Within r2SCAN, La2Ru2Al (C2/c) is found to have a volume of 22 Å³/atom.

The point defect Si(Ga) in GaAl₃Sb₄ (No. 6) (1 in 4) was studied in vdW-DF-cx (remark: doubtful: it includes the strain energy of another functional's geometry), where its ΔE_sub equals 1.4 eV.

Within PBEsol, Li₂Cd₂Ti (No. 83) is found to have a theoretical VBM–CBM gap of 0.0 eV.

Within BEEF-vdW, the (110) surface plane of CaTiF₆ (No. 225) (11.6 Å film) (remark: doubtful: it includes the strain energy of another functional's geometry) is found to have a surface energy of 0.5 J m-2.

Within rev-vdW-DF2, a (111) film of Nb (about 11 Å thick) is found to have a near-Fermi-level density of states (DOS, window half-width ≈ 0.2 eV) of 0.886 states/eV per atom.

Neutral antisite vanadium on the Ru sublattice (14-fold site) in V₂MoRu₃ (No. 123) (24-atom cell) was studied in LDA, where its near-Fermi-level density of states (DOS, window half-width ≈ 0.4 eV) equals 0.905 states/eV per atom.

Within r2SCAN+D3(BJ), the (101̄0) surface plane of VAl₅ (No. 182) (4.2 Å film) is found to have a surface energy of 1.9 J m-2.

InGaBP3 (Cm) was studied in PBEsol, where its lowest zone-center optical phonon frequency (negative if imaginary) equals 75.42 cm^-1.

Within PBEsol, the point defect Sn(Al) in Cu₂AlBS₄ (No. 82) (1 in 4) is found to have a theoretical largest energy gap near the Fermi level of 0.608 eV and a theoretical HOMO-LUMO energy gap ΔE_HL of 0.000 eV.

Ca₂RuCuO₆ (No. 146) was studied in PBEsol, where its total magnetic moment per atom equals 0.1 Bohr magnetons per atom.

Within optB86b-vdW, Zr3Hf2TiGe2P (Amm2) (remark: doubtful: it includes the strain energy of another functional's geometry) is found to have a formation energy from the elements of -0.9 eV per atom.

A (100)-oriented film of Mg₃Si₂ (about 8 Å thick) was studied in TM, where its near-Fermi-level density of states (DOS, window half-width ≈ 0.2 eV) equals 0.276 states/eV per atom.

Within r2SCAN, Ta₅VCN₅ (No. 156) is found to have an a of 2.930 Å and a lattice parameter c of 17.02 Å.

Within TPSS, the neutral point defect Coᵢ in CoIrSi₄ (No. 123) (24-atom cell) is found to have a near-Fermi-level density of states (DOS, window half-width ≈ 0.4 eV) of 0.305 states/eV per atom.

Within r2SCAN+D3(BJ)-ATM, Sn₂AgAu₃In₂Bi₂ (No. 156) is found to have a volume of 28 Å³/atom.

Within r2SCAN, MgTi4O8 (F-43m) is found to have an a of 8.420 Å, a ρ of 3.825 g cm⁻³, a mean nearest-neighbor separation of 1.968 Å and a minimum distance between any two atoms of 1.955 Å.